Simulation summary

| formula | symmetry | functional | cell length a [Å] | lattice constant c [Å] | mass per unit volume [g cm⁻³] | mean nearest-neighbour (NN) spacing [Å] |
|---|---|---|---|---|---|---|
| Ni7Si4 | P-6m2 | DFT-PBE | 3.862 | 9.847 | 6.829 | 2.316 |